Hf2ZrSSe5 [Cm], ε_biax = +2% in the (001) plane; HSE06+D3; maximum first-shell bond length around hafnium 2.684 Å; out-of-plane strain ε_⊥ for the (001) orientation -0.774 %
K2PbHfTe4 [P2/m], pressurized to 2 GPa; HSE; maximum first-shell bond length around hafnium 2.938 Å; (V − V_0)/V_0 -5.955 %
Hf2AlSi2 [Immm], ε_biax = -1.6% in the (010) plane; r²SCAN; maximum first-shell bond length around hafnium 3.452 Å; out-of-plane strain ε_⊥ for the (010) orientation 1.648 %
Nb5Hf [C2/m], -0.5% [100] uniaxial strain; r²SCAN; maximum first-shell bond length around hafnium 3.364 Å
Hf2TiCoV4Ge4 [Amm2], pressurized to 5 GPa; r²SCAN; maximum first-shell bond length around hafnium 2.633 Å; (V − V_0)/V_0 -3.119 %
C49 HfSi2 [Cmcm], +1.5% biaxial strain in the (010) plane; r²SCAN; maximum first-shell bond length around hafnium 2.947 Å; out-of-plane strain ε_⊥ for the (010) orientation -1.186 %
m-HfO2, pressurized to 2 GPa; r²SCAN; maximum first-shell bond length around hafnium 2.226 Å; (V − V_0)/V_0 -1.018 %
HfZrO4 [Pmn21], -1.5% uniaxial strain along [100]; r²SCAN; maximum first-shell bond length around hafnium 2.545 Å; strain averaged over the two transverse directions 0.377 %
Y2HfTi3Ir4 [C222], +1.6% [100] uniaxial strain; r²SCAN; maximum first-shell bond length around hafnium 2.618 Å; strain averaged over the two transverse directions -0.514 %
ordered HfS1.5Se0.5 [Pm], ε_biax = -1.5% in the (100) plane; HSE06+D3; maximum first-shell bond length around hafnium 2.647 Å; out-of-plane strain ε_⊥ for the (100) orientation 0.542 %
β-HfMo2O8, ε_biax = +1% in the (001) plane; HSE; maximum first-shell bond length around hafnium 2.335 Å; out-of-plane strain ε_⊥ for the (001) orientation -0.731 %
HfTi4Mn [C2/m], -1.2% biaxial strain in the (001) plane; r²SCAN; maximum first-shell bond length around hafnium 3.103 Å; out-of-plane strain ε_⊥ for the (001) orientation 0.863 %
Sr2Hf3O8 [C2/m], pressurized to 1.5 GPa; r²SCAN; maximum first-shell bond length around hafnium 2.208 Å; (V − V_0)/V_0 -1.253 %
Sc9Hf2Zr [Immm], -2.25% [010] uniaxial strain; r²SCAN; maximum first-shell bond length around hafnium 3.284 Å; strain averaged over the two transverse directions 0.859 %
HfMoSn2S8 [C2/m], pressurized to 1 GPa; r²SCAN; maximum first-shell bond length around hafnium 2.550 Å; (V − V_0)/V_0 -2.388 %
HfNbTa2Ge2 [Cmcm], pressurized to 10 GPa; r²SCAN; maximum first-shell bond length around hafnium 2.721 Å; (V − V_0)/V_0 -4.999 %